{"formula": "splitting of Co(CH2CHCH2)(CO)3* into Co(CO)3* and CH2CHCH2* on the silicon-terminated (111) face of CoSi2 already carrying 6.1 adsorbed iodine atoms per square nanometer", "case": "1.49 nm² surface supercell", "xc": "RPBE//rev-vdW-DF2", "remark": "the barrier may be far too high, as the path may not begin at the reactant's lowest pose; the layer rearranges into a higher form than its reference, and a lower one may exist; the search may have missed a lower arrangement of the layer; a lower path may have been missed; the reactant is unbound in this method, so this means little", "intrinsic activation energy of the surface step, from the adsorbed reactant [eV]": 3.42}
{"formula": "CH2CHC* → CHCHC* + H* on Al/Cu-terminated θ-CuAl2(101)", "xc": "RPBE//rev-vdW-DF2", "remark": "the surface itself rearranges", "intrinsic activation energy of the surface step, from the adsorbed reactant [eV]": 1.29}